Zn7S4Te3 in R3m by r²SCANh => calculated widest DOS gap near the Fermi level E_F 1.216 eV, calculated HOMO-LUMO gap 1.216 eV